| Compound | Space group | Case | Functional | Remark | Result |
|---|---|---|---|---|---|
| alpha-quartz silica | - | arsenic-boron pair (AsSi–BSi), charge +1, spin 1/2, about C1 symmetry, nucleus: O with 1 B at 1.49 Å and 1 Si at 1.70 Å, with the most spin | HSE06 | HSE06, which gave the structure, may spread the hole too far | net p spin on the atom (in its PAW sphere) 0.471 electrons |
| gaseous CoF3⁺ | - | sextet, cation of: cobalt trifluoride | ωB97X-D3(BJ) | a ground state's spin is unsure | Hirshfeld charge on the Co atom 1.05 e; Hirshfeld charge on each F atom -0.02 e; Hirshfeld spin population on the Co atom 3.35; Hirshfeld spin population on each F atom 0.55 |
| regular Si-Si bond with added H and OH near the interface of nitrided SiO2 on Si(001) | - | distance from interface 1 into the Si: 1.2 Å | HISS | one site in one model; a lower structure may be missing; not checked against measurements | passivation reaction energy (negative if exothermic) exchanging atoms with H2 molecules and O2 molecules (Fermi level at mid-gap of Si) -3.46 eV; passivation reaction energy (negative if exothermic) from H2O (Fermi level at mid-gap of Si) -0.7 eV |
| In2O3 in the amorphous phase | - | O atom (bonded to 3 In at 2.07 to 2.14 Å), defect-free quenched configuration #3 | r²SCAN with semicore states | such values missed their lab check; a learned potential made the glass | quadrupole coupling C_Q of ¹⁷O 1.31 MHz |
| amorphous InGaZnO4 quenched at 270 K/ps | - | O atom (bonded to 1 In, 1 Ga and 1 Zn; 2.53 Å from the defect) at an O vacancy holding two H (charge 0; as two H on metals; the missing O was bonded to 1 In, 1 Ga and 2 Zn; nearest metals Ga at 1.8 Å, Zn at 2.0 Å, In at 2.2 Å, Zn at 2.3 Å and In at 3.6 Å) | LAK on r²SCAN geometries | such values missed their lab check; a learned potential made the glass; the sign means little, as η is near 1 | quadrupole coupling C_Q of ¹⁷O -4.27 MHz |
| amorphous HfO2 with 6.7 OH per nm² | - | reaction MoO2Br2 → MoO2Br* + Br*, 1.19 nm² cell, gas at 10 Pa | transition-state theory on r²SCAN+rVV10 | this method missed its lab check on sticking probabilities; a lower path may exist; one patch of a glass that a learned potential made; other bonds change too; the saddle may be that of another motion; with estimated vibrations | log10 of the prefactor of the reaction from the adsorbed state in s⁻¹ (250 °C) 13.0; log10 of the rate constant of the reaction from the adsorbed state in s⁻¹ (250 °C) 6.6 |
| gas-phase dissociative ionization e⁻ + AsH2(tBu) → AsH(tBu) + H⁺ + 2 e⁻ | - | - | r²SCAN-D4//ωB97X-D3(BJ) | not checked against measurements | thermochemical threshold energy at 0 K 16.64 eV |
| reactant complex (RC) for the insertion reaction ScBr3 + SiCl2 → Sc(SiBrCl2)Br2 in the gas phase | - | singlet state | ωB97X-D3(BJ) | - | entropy at 298 K and 1 bar relative to the separated reactants -160.7 J/(mol K); Sc-Cl distance (additional bond between the two reactants) 2.43 Å; Sc-Cl Mayer bond order (additional bond between the two reactants) 0.61; total Hirshfeld charge on the first reactant's atoms -0.06 e |
| gas-phase reaction SiMe3(NEt2) → SiMe2(NEt2) + Me | - | - | r²SCAN-D4//PBE0-D3(BJ) | - | bond dissociation enthalpy at 298 K 346.9 kJ/mol |
| the gas-phase dissociative electron attachment e⁻ + Rh(OH) → Rh⁻ + OH | - | - | r²SCAN-D4//ωB97X-D3(BJ) | not checked against measurements; an atom's spin-orbit lowering may be too small | thermochemical threshold energy at 0 K 2.04 eV |
| gaseous HfF3(NH3) | - | name: amminetrifluorohafnium | ωB97X-D3(BJ) | - | largest F-Hf-N angle 159 degrees |
| clean α-Al2O3(0001) | - | surface Al atom (bonded to 3 O, and to F of the adsorbate; 0.2 Å above the adsorbate-free surface's top heavy atom) beside intact adsorbed CF3COOH, coverage = 0.73/nm2 | HSE06 ΔSCF on r²SCAN+rVV10 geometries | its lab check passed, but had no case like this; at best metastable, as a reacted form is lower; a bond of the surface opens | core-level Al 2p3/2 binding-energy shift (relative to the substrate's own line) 0.36 eV |
| Rh | Fm-3m | Ti migration by the vacancy mechanism, path: the lowest for long-range travel, on Rh's site, paired with a vacancy of Rh | r²SCAN | a rival form or path lies close; the same calculation in PBEsol missed its lab check | lowest principal value of the saddle's elastic dipole less the ground state's orientation average (positive if it expands the crystal) 0.4 eV; middle principal value of the saddle's elastic dipole less the ground state's orientation average (positive if it expands the crystal) 1.5 eV; highest principal value of the saddle's elastic dipole less the ground state's orientation average (positive if it expands the crystal) 12.0 eV |
| 4H-silicon carbide | - | tungsten dopant on a silicon site (WSi), 4H polytype, charge -1, spin 3/2, on the hexagonal site of Si, about C3v symmetry, nucleus: W with 4 C at 2.03 to 2.09 Å, part of the defect and with the most spin | HSE06 | transition-metal guests' couplings missed their lab check; the orbital term is left out, and may be large; the isotropic part lacks core polarization; in a test radical the isotropic part was over 25% off the all-electron value | axial ¹⁸³W hyperfine coupling b (A∥ = a + 2b) 12.9 MHz |
| dissociative electron capture by gaseous ZnH(NH2) to form the ZnH⁻ anion and neutral NH2 | - | - | PBE0-D3(BJ)//ωB97X-D3(BJ) | not checked against measurements | thermochemical threshold energy at 0 K 2.71 eV |
| amorphous phase of In-Ga-Zn-O with 4:2:3 cation stoichiometry | - | O atom (bonded to 2 In and 1 Ga; to 2 In and 2 Ga without the defect; 3.03 Å from the defect) at an O vacancy holding one H (charge +1; as H on metal; the missing O was bonded to 1 In, 1 Ga and 1 Zn; nearest metals Ga at 2.0 Å, Zn at 2.0 Å, In at 2.2 Å, In at 3.2 Å and In at 3.3 Å) | HSE06 on r²SCAN geometries | such values missed their lab check; a learned potential made the glass; includes a lasting rearrangement of the glass | quadrupole coupling C_Q of ¹⁷O 4.80 MHz |
| surface-bound SiHI3 on silicon-terminated tetragonal WSi2(112) | - | - | r²SCAN+rVV10//rev-vdW-DF2 | the same calculation in rev-vdW-DF2 missed its lab check on binding energies; a pose with a barely broken bond is lower; some starts fell apart, so it may be short-lived | harmonic free energy of adsorption at 10 Pa (200 °C) 0.62 eV; harmonic free energy of adsorption at 10 Pa (300 °C) 0.89 eV; harmonic free energy of adsorption at 10 Pa (400 °C) 1.15 eV |
| Si–C bond cleavage by aqueous HF2⁻ in the low-k organosilicate cluster model Si(OSiH3)(OH)2-CH3 | - | 3 extra explicit H2O, [etchant] = 1 M, associative pathway | ωB97M-V/C-PCM//B3LYP-D4 | this method missed its lab check | Gibbs energy of the reactant complex relative to the separated reactants (25 °C) 16.5 kJ/mol; Gibbs energy of the first transition state relative to the separated reactants (Si-F forms and H transfer, 25 °C) 98.0 kJ/mol; Gibbs energy of the intermediate relative to the separated reactants (adduct, 25 °C) 51.4 kJ/mol; Gibbs energy of the second transition state relative to the separated reactants (Si-C breaks and H transfer, 25 °C) 163.2 kJ/mol; Gibbs energy of the product complex relative to the separated reactants (25 °C) -88.6 kJ/mol |
| AlH(CH3)2 adsorbed on Al/Ni-terminated NiAl(110) precovered with 8.5 CO per nm² | - | 0.94 nm² cell | optB88-vdW//rev-vdW-DF2 | the same calculation in rev-vdW-DF2 missed its lab check on clean surfaces | adsorption energy (negative if bound) -1.04 eV |
| beta-gallium oxide | C2/m, No. 12 | gallium monovacancy (VGa), Ga sublattice position coordinated by 4 O atoms, mean separation 1.84 Å, total spin magnetization 3 μB (charge state +2), 2 μB (charge state +1) | HISS | the same atoms are lower as another defect; the spin is unsure; the host also self-traps holes; such barriers missed their lab check, and real ones can be far lower | classical capture barrier from the configuration-coordinate curves (hole capture at charge +1) 0.05 eV; Marcus capture barrier (hole capture at charge +1) 0.07 eV |
| decomposition of adsorbed SiBr(CH3)3 to adsorbed SiBr(CH3)2 and adsorbed CH3 on the Mo(110) surface | - | - | harmonic transition-state theory on rev-vdW-DF2 | this method missed its lab check on barriers; the path may rise further; only an estimate, as no saddle converged; further bonds break past the saddle | log10 of the forward rate constant in s⁻¹ (200 °C) 6.1; log10 of the forward rate constant in s⁻¹ (300 °C) 7.4; log10 of the forward rate constant in s⁻¹ (400 °C) 8.2; log10 of the reaction probability per collision from the gas (300 °C) -1.8 |
| gas-phase dissociative ionization e⁻ + CuCl(py) → CuCl⁺ + pyridine + 2 e⁻ | - | py: pyridine | r²SCAN-D4//ωB97X-D3(BJ) | not checked against measurements | thermochemical threshold energy at 0 K 12.03 eV |
| interstitially incorporated Co in amorphous HfSiO4 | - | for q = 0, averaged over cells with only the lowest-energy site of each counted | r²SCAN | this method missed its lab check; a learned potential made the glass | distance from Co to its nearest atom 1.92 Å |
| gas-phase reaction Rh(Me-amd)(C2H4)2 + NH3 → Rh(NH2)(C2H4)2 + HMe-amd | - | Me-amd: N,N'-dimethylacetamidinato | transition-state theory on PBE0-D3(BJ) | not checked against measurements; the saddle lies below the separated products; the barrier from the reactants' complex may be much higher | log10 of the rate per molecule in s⁻¹ under 100 Pa of the co-reactant (200 °C) -5.1; log10 of the rate per molecule in s⁻¹ under 100 Pa of the co-reactant (300 °C) -2.7; log10 of the rate per molecule in s⁻¹ under 100 Pa of the co-reactant (400 °C) -1.0 |